Simulation summary

| compound | symmetry | case | method | remark | result |
|---|---|---|---|---|---|
| zinc-blende InP | - | Rh_In center | DFT-HSE06 | - | zero phonon line (electron capture at charge +1) 0.86 eV |
| the aqueous oxidation of the Ge-Si bond of Ge(OSiH3)2(SiH3)-SiH3 (a cluster model of SiGe under its native oxide) by peracetic acid | - | 3 further explicit waters, etchant at 1 mol/L, multistep oxidation | ωB97M-V/SMD//B3LYP-D4 | this method missed its lab check | electronic energy of the reactant complex relative to the separated reactants -44.7 kJ/mol; electronic energy of the first transition state relative to the separated reactants (Ge-O forms and 3 H transfers) 6.1 kJ/mol; electronic energy of the first intermediate relative to the separated reactants (adduct) -8.6 kJ/mol; electronic energy of the second transition state relative to the separated reactants (Si-O forms and Ge-O breaks) 12.3 kJ/mol; electronic energy of the second intermediate relative to the separated reactants (with the bond whole) -0.4 kJ/mol; electronic energy of the third transition state relative to the separated reactants (Ge-O forms, Ge-Si breaks, O-O breaks and H transfer) 16.3 kJ/mol |
| β-ZrF4(100) | - | reaction Zr(CO)* + 4 F* → Zr vacancy + ZrF4(CO)(g) at a top Zr atom (originally bonded to 6 F), 1.54 nm² cell | HSE06-D3(BJ)//r²SCAN+rVV10 | not checked against measurements | desorption energy of the etch product 3.22 eV |
| isolated neutral Sr–Sn atom pair | - | lowest electronic state found, classical scattering by the repulsive part of the potential, by centre-of-mass energy | scalar-relativistic ωB97M-V | not checked against measurements | momentum-transfer cross section (at 100 eV) 5.41 Å²; momentum-transfer cross section (at 300 eV) 3.31 Å²; momentum-transfer cross section (at 1000 eV) 1.83 Å²; momentum-transfer cross section (at 3000 eV) 0.966 Å² |
| ordered Hf0.5Zr0.5O2 | Pc | W_Hf center, net spin 0 μB at charge +2 and 1 μB at charge +1 | DD-r²SCAN | such barriers missed their lab check, and real ones can be far lower | Marcus capture barrier (electron capture at charge +2) 1.00 eV |
| the reaction Ni(CH3C(CH2)CH3)Cl* → NiCl* + CH3C(CH2)CH3* on Al/Ni-terminated NiAl(110) | - | - | optB88-vdW//rev-vdW-DF2 | this method puts whole depositions too far uphill | reaction energy (each species adsorbed separately) 0.69 eV |
| amorphous InGaZnO_x (In/Ga/Zn molar ratio 1/3/6) | - | Zn atom (bonded to 4 O; 3.77 Å from the defect) at an O vacancy holding one H (charge +1; as H on metal; the missing O was bonded to 1 In, 1 Ga and 2 Zn; nearest metals Ga at 1.9 Å, Zn at 2.0 Å, Zn at 2.4 Å, In at 2.8 Å and Zn at 3.6 Å) | HSE06 on r²SCAN geometries | such values missed their lab check; a learned potential made the glass | quadrupole coupling C_Q of ⁶⁷Zn -16.2 MHz |
| the gas-phase silylation Nb((CH3)3CN)(N(CH3)2)3 + SiH4 → Nb((CH3)3CN)(N(CH3)2)2(SiH3) + HN(CH3)2 | - | - | ωB97X-D3(BJ) | - | Nb-Si distance (new bond in the first product) 2.62 Å; Nb-Si Mayer bond order (new bond in the first product) 0.87; Hirshfeld charge on the Nb in the first product 0.67 e; H-N distance (new bond in the second product) 1.01 Å; H-N Mayer bond order (new bond in the second product) 0.98 |
| gas-phase reaction Al(MeCp)(CH3)2 → AlH(CH3)2 + cyclo[C(CH2)CHCHCHCH] | - | - | optB88-vdW//PBE0-D3(BJ) | the same calculation in ωB97M-V missed its lab check | reaction enthalpy at 298 K 169.6 kJ/mol |
| attack by the O atom of aqueous NH2OH on GeO2 (modeled by the Ge(OH)3-OGe(OH)3 cluster) with rupture of the Ge–O bond | - | 3 further explicit waters, etchant at 1 mol/L, associative path | PBE0-D3(BJ)/SMD//B3LYP-D4 | this method missed its lab check; the change with temperature is unreliable | log10 of the Eyring rate per bond in s⁻¹ (80 °C, 1 mol/L of etchant) 3.1 |
| low-density a-InGaZnO4 (ρ = 5.24 g/cm³) | - | O atom (bonded to 2 In and 1 Ga; 4.00 Å from the defect) at an O vacancy (charge +2; the missing O was bonded to 1 In and 3 Zn; nearest metals In at 2.2 Å, Zn at 2.3 Å, Zn at 2.4 Å, Zn at 2.5 Å and Ga at 3.6 Å) | DFT-r2SCAN | such values missed their lab check; a learned potential made the glass; includes a lasting rearrangement of the glass | quadrupole coupling C_Q of ¹⁷O 2.17 MHz; field-gradient asymmetry η 0.35 |
| amorphous SiO2 after drying, with exposed, strained Si and a free OH coverage of 1.4 per nm² | - | full inhibitor layer of (dimethylamino)trimethylsilane (bound by SiMe3(NMe2) → SiC3H9* + C2H6N*, opening a bond of the surface), 1.45 nm² cell, 0.7 molecules per nm² | r²SCAN+rVV10 | one more molecule would fit; one patch of a glass that a learned potential made; the slab has a lower form | fraction of the surface covered by the molecules' van der Waals spheres 0.36; diameter of the widest opening 7.0 Å; mean height of the molecules' top atoms above the surface 3.1 Å |
| pristine copper (111) substrate | - | Si atom (bonded to 2 H, and to 3 Cu of the surface) of intact adsorbed Si3H8, coverage 1.14 per nm² | RPBE ΔSCF on r²SCAN+rVV10 geometries | its lab check passed, but had no case like this; partly dissociated, with a bond stretched by over 18% | core-level Si 2p3/2 binding energy (from the Fermi level, calibrated to one measured line) 99.74 eV |
| gaseous N,N'-dimethyl-2,4-pentanediimine (enamine) (Hnacnac) | - | C atom (bonded to N and 2 C; C-N 1.34 Å, C-C 1.38 to 1.50 Å), isolated molecule | r²SCAN on r²SCAN+rVV10 geometries | - | Bader charge of C (ground state) 0.41 e; Bader charge of C (with the core hole, counting its charge) -0.72 e |
| polar orthorhombic (Pca21) ZrO2 with Sc on 6.25% of the cation sites and F on 3.12% of the anion sites | - | stress-free, one quasi-random Zr30Sc2O62F2 cell | DFT-r2SCAN | - | mean static permittivity (at fixed strain) 24.9; static permittivity along the long axis a (at fixed strain) 21.3; static permittivity along b (at fixed strain) 26.6; static permittivity along the polar axis c (at fixed strain) 26.9 |
| clean (0001) surface of ruthenium | - | reaction Hf(NMe2)4 → C8H23HfN4* + H* (by C-H scission; Hf(NMe2)4 = tetrakis(dimethylamido)hafnium) at a full inhibitor layer of iodoethane (bound by EtI → C2H4* + I* + ½ H2; 2.5 per nm²), less one molecule per cell,, 1.57 nm² cell | optB88-vdW//r²SCAN+rVV10 | not checked against measurements; no path to this product was searched; the inhibitors move aside, over an unknown barrier | reaction energy (from the separated reactants to the adsorbed products) -1.04 eV |
| I-covered Al(111) at a coverage of 7.3 I atoms/nm², starting from the clean surface | - | 0.83 nm² cell | RPBE//r²SCAN+rVV10 | a rebuilt layer, which a real surface needn't reach; r2SCAN+rVV10 missed its lab check on level shifts | work function 5.21 eV; change in work function from the unmodified surface 1.19 eV |
| gaseous Fe(C2H4)(CO)3 | - | name: tricarbonyl(ethylene)iron | r²SCAN-D4//ωB97X-D3(BJ) | a ground state's spin is unsure | electronic energy of the singlet relative to the triplet 0.08 eV |
| gas-phase reaction e + PtCl(CO) → CO⁺ + PtCl + 2e | - | - | CCSD(T)//ωB97X-D3(BJ) | not checked against measurements | thermochemical threshold energy at 0 K 16.58 eV |
| bare RuAl(110) | - | C atom (bonded to 3 C, and to Ru of the surface) of intact adsorbed Pt(MeCp)Me3, coverage 1.00 per nm² | RPBE ΔSCF on r²SCAN+rVV10 geometries | not checked against measurements; partly dissociated, with a bond stretched by over 18%; at best metastable, as a reacted form is lower | core-level C 1s binding-energy shift (relative to C bonded to 3 C and Pt in gaseous Pt(MeCp)Me3, after adding the adsorbate-free surface's work function) -1.66 eV |
| Ga2O3 in the amorphous phase | - | Ga atom (neighbours O at 1.89 and 1.92 Å; H at 1.58 Å; nearest metal Ga at 3.03 Å; 1.2 Å from the defect) with the most spin in its sphere at an O vacancy holding one H (charge 0; as H on metal; the missing O was bonded to 2 Ga; nearest metals Ga at 1.2 Å, Ga at 2.2 Å, Ga at 3.2 Å, Ga at 3.5 Å and Ga at 3.5 Å) | HSE06 on r²SCAN geometries | not checked against measurements; a learned potential made the glass; this method's Ga and In couplings were 30 to 70% too small in two measured radicals; the isotropic part lacks core polarization; this form is never the stable one in HSE06 | isotropic ⁶⁹Ga hyperfine coupling 1512 MHz; principal ⁶⁹Ga hyperfine value (smallest in size) 1408 MHz; principal ⁶⁹Ga hyperfine value (middle in size) 1415 MHz; principal ⁶⁹Ga hyperfine value (largest in size) 1713 MHz |
| θ-CuAl2 (-5 -3 4)/(-3 2 1) asymmetric 31° grain boundary doped with interstitial oxygen | - | site ranked 29 of 88 from the most stable by a learned potential, 0.91 solute atoms per nm² | RPBE | not checked against measurements | segregation energy from its most stable site in bulk CuAl2 (negative if bound) 0.70 eV |
| 4H-SiC | - | W_i center, 4H polytype, charge +1, spin 1/2, about C3v symmetry, nucleus: C with 4 Si at 1.82 to 2.05 Å and 1 W at 2.19 Å, 2.19 Å from the atom with the most spin, mean of 3 alike | PBEsol on HSE06 geometries | - | isotropic ¹³C hyperfine coupling a 0.43 MHz; axial ¹³C hyperfine coupling b (A∥ = a + 2b) 5.46 MHz; net spin on the atom (in its Voronoi cell) 0.069 electrons |
| the reaction Mo((CH3)3CN)(N(CH3)2)2* → Mo(N(CH3)2)2* + (CH3)3CN* on Si-terminated hexagonal MoSi2(10-11) | - | - | rev-vdW-DF2 | the saddle has no imaginary mode on a rigid slab | Mo-N distance in the transition state (breaking bond) 2.56 Å; net Bader charge on the adsorbate in the transition state -1.45 e; zero-point correction to the forward barrier -0.04 eV |
| the gas-phase reaction TeHCl → Te + HCl | - | - | ωB97M-V//PBE0-D3(BJ) | not checked against measurements; spin-orbit coupling is treated only roughly | reaction enthalpy at 298 K 85.9 kJ/mol; Gibbs energy of reaction at 298 K and 1 bar 57 kJ/mol; Gibbs energy of reaction at 500 K and 1 bar 37 kJ/mol; Gibbs energy of reaction at 700 K and 1 bar 17 kJ/mol |
| SiH3 adsorbed on Si-precovered Ir(111) with 7.8 Si atoms per nm² | - | 1.03 nm² cell | r²SCAN+rVV10//rev-vdW-DF2 | the same calculation in rev-vdW-DF2 missed its lab check on clean surfaces; an adsorbed state may be short-lived | change in adsorption energy from the clean surface (positive if weaker) 0.38 eV |
| α-Al2O3 | R-3c | Sn on Al's site, charge -1, no free-carrier scattering, 1e20 defects/cm³ | PBEsol (partly with r²SCAN force constants) + T-matrix and Boltzmann transport | the same calculation in r2SCAN missed its lab check on dopants that give free carriers; the defect's scattering is probably a little low | mean phonon-defect scattering rate (2 THz) 3.0 ns⁻¹; mean phonon-defect scattering rate (3 THz) 89 ns⁻¹; mean phonon-defect scattering rate (4 THz) 370 ns⁻¹; mean phonon-defect scattering rate (6 THz) 110 ns⁻¹; mean phonon-defect scattering rate (8 THz) 160 ns⁻¹; mean phonon-defect scattering rate (12 THz) 230 ns⁻¹ |
| amorphous Ga-Zn oxide (Ga:Zn = 1:2) | - | O atom (neighbours Ga at 1.86 Å (which has 3 O), Zn at 1.98 Å (4 O), Zn at 2.08 Å (4 O), Zn at 2.17 Å (4 O); 3.55 Å from the defect) at an O vacancy holding one H (charge 0; as H on metal; the missing O was bonded to 4 Zn; nearest metals Zn at 1.7 Å, Zn at 2.0 Å, Zn at 2.3 Å, Zn at 2.7 Å and Zn at 3.2 Å) | HSE06 on r²SCAN geometries | not checked against measurements; a learned potential made the glass; it may ionize in a larger cell; this form is never the stable one in HSE06 | isotropic ¹⁷O hyperfine coupling -54.0 MHz; principal ¹⁷O hyperfine value (smallest in size) -41.5 MHz; principal ¹⁷O hyperfine value (middle in size) -42.0 MHz; principal ¹⁷O hyperfine value (largest in size) -78.5 MHz |
| diamond-cubic Si (Fd-3m) with 3.12% of its atoms replaced by Te (1.5×10²¹ cm⁻³) | - | periodic array of neutral dopants, at the undoped r2SCAN lattice, no spin-orbit coupling | HSE06 on r²SCAN geometries | not checked against measurements | dopant scattering potential for electrons (rms matrix element times cell volume, between states 1.15 Å⁻¹ apart and 0.13 eV from the band edge) 84 eV Å³ |
| amorphous oxide of In and Zn in the atomic ratio 5:1 | - | In atom (bonded to 6 O at 2.12 to 2.41 Å), defect-free, quenched sample 1 | LAK on r²SCAN geometries | such values missed their lab check, which had only other elements; a learned potential made the glass | quadrupole coupling C_Q of ¹¹⁵In -216 MHz |
| cubic diamond (C) | - | Fe_C center, neutral, 1e20 defects/cm³ | PBEsol (partly with r²SCAN force constants) + T-matrix and Boltzmann transport | the same calculation in r2SCAN missed its lab check; from a small supercell, whose images affect the defect strongly | mean phonon-defect scattering rate from the force-constant change alone (4 THz) 0.16 ns⁻¹; mean phonon-defect scattering rate from the force-constant change alone (6 THz) 0.83 ns⁻¹; mean phonon-defect scattering rate from the force-constant change alone (8 THz) 2.8 ns⁻¹; mean phonon-defect scattering rate from the force-constant change alone (12 THz) 28 ns⁻¹; mean phonon-defect scattering rate from the force-constant change alone (16 THz) 170 ns⁻¹; mean phonon-defect scattering rate from the force-constant change alone (24 THz) 82 ns⁻¹ |
| gas-phase reaction e + HfF4(OH2) → H2O⁺ + HfF4 + 2e | - | - | r²SCAN-D4//ωB97X-D3(BJ) | not checked against measurements | thermochemical threshold energy at 0 K 13.10 eV |